bare Cu(100), reaction MoCl5 → MoCl4* + Cl* (dissociative adsorption), 1.01 nm² cell by r2SCAN+rVV10 (remark: the saddle may be that of another motion) → net Bader charge of the reacting Cu atom at the saddle point 0.05 e, net Bader charge of the reacting Mo atom at the saddle point 1.42 e, net Bader charge of the reacting Cl atom at the saddle point -0.55 e
(110) facet of CuCl, ligand transfer Cl* + Ga(CH3)3 → CH3* + GaCl(CH3)2, which hands CH3 to a top Cu atom (originally bonded to 3 Cl), surface unit cell of 1.60 nm² by r2SCAN+rVV10 (remark: other bonds change too; the whole slab distorted, so it may not be the real surface) → Bader charge of the reacting Cu at the TS 0.45 e, Bader charge of the reacting Cl at the TS -0.59 e, Bader charge of the reacting Ga at the TS 1.36 e, Bader charge of the reacting C at the TS -0.28 e